Q: What does r2SCAN give for Ca5Au2Bi [I4/mcm]?
A: The E_form is -0.80 eV atom⁻¹.

Q: What does r2SCAN give for SrAgO2 [P4/mmm]?
A: The E_form is -1.66 eV atom⁻¹.

Q: What does r2SCAN+rVV10 give for Sb3Te [Pmm2]?
A: The E_form is 0.03 eV atom⁻¹.

Task: estimate the r2SCAN result for PtCu6Au3 [P21/m].
Answer: E_form -0.07 eV atom⁻¹

Q: What does r2SCAN give for CrPdPt2 [P4/mmm]?
A: The E_form is -0.28 eV atom⁻¹.

Task: estimate the r2SCAN result for Pb5(PO4)3I [P63/m].
Answer: E_form -1.96 eV atom⁻¹

Q: What does r2SCAN give for PtCu2Al6 [Immm]?
A: The E_form is -0.47 eV atom⁻¹.

Q: What does r2SCAN+rVV10 give for KEuI3 [Cmcm]?
A: The E_form is -1.80 eV atom⁻¹.